When interstitial O near the interface of HfO2/SiO2 on Si(001) (1.1 Å into the amorphous SiO2 from interface 1, the upper (001) face of Si against SiO2, bonded to 2 Si at charge 0, bonded to 2 Si at charge -2) is calculated with r2SCAN (remark: one site in one model; the defect moves or rebonds away from this site; not converged with the cell's size; its depth differs with its charge; the same calculation in HSE06 missed its lab check), the E(0/-2) − E_V, with E_V of Si is 0.70 eV.